AsGaInSb (P3m1) was studied in r²SCAN, where its calculated bandgap equals 0.16 eV.
AgInS2 (P3m1) (on the lattice of AgInSe2) was studied in RPBE (remark: doubtful), where its average electron speed at the Fermi level equals 2.233 10⁵ m/s.
Within GGA-PBE, AsCsFe2Si (I4mm) (no spin) is found to have a calculated bandgap of 0.00 eV.
Within SevenNet-0 (machine-learned potential), CdZn3Se4 (Pm) is found to have a V/N of 25.2 A^3/atom.
Al3Ti2 (R-3m) was studied in EAM (force field), where its G_VRH equals 19.59 GPa, its aggregate Young's modulus Y (VRH) equals 52.75 GPa, its C11 equals 104.8 GPa, its C12 equals 52.90 GPa, its C13 equals 33.92 GPa and its C33 equals 75.90 GPa.
Within GGA-PBEsol, AgCo2Ni (Pmm2) (on the lattice of RhCo2Ni) is found to have a net magnetic moment μ of 1.02 μ_B/atom.
ordered Sn1.5Ge0.5C (P3m1) was studied in rev-vdW-DF2, where its V/N equals 20.0 A^3/atom.
Within r²SCAN, O6SnSr2Ti (Pmm2) is found to have a volumetric mass density of 5.692 g/cm³, a mean nearest-neighbor separation of 2.107 Å, an a-axis length of 3.997 Å, a b of 7.957 Å, a cell length c of 4.016 Å and an average nearest-neighbor distance at the 6-coordinate Sn site of 2.021 Å.
Within PBE+U, AsInMn2O6 (Cmcm) is found to have a net magnetic moment μ of 0.00 μ_B/atom.
Within PET-OMAD-S (machine-learned potential), GaIn3N7Sc3 (R3m) is found to have an E_f of -0.83 eV per atom.
Mo6PtAl (Pm-3) was studied in r²SCAN+rVV10, where its D(E) averaged from about 0.2 eV below to about 0.2 eV above EF equals 0.486 states/eV per atom.
NiSe (P42/mmc) (-3% uniaxial strain along [001]) was studied in r²SCAN, where its average electron speed at the Fermi level equals 3.128 10⁵ m/s, its energy relative to the unstrained structure equals 6.831 meV per atom and its uniaxial stress (+ tensile, − compressive) equals -3.928 GPa.